First-principles data

Ca2MgSe3 (space group P-3m1, trigonal) / vdW-DF3-opt2 / harmonic average of the effective mass of holes over crystal directions 0.409 m_0 / Hill shear modulus 35.32 GPa / aggregate Young's modulus Y (VRH) 87.32 GPa / elastic constant C11 98.83 GPa / elastic constant C12 31.73 GPa